compound, symmetry, method, states at the Fermi level [per eV per atom]
Sc5AsTe5, No. 12, r²SCAN+rVV10, 0.43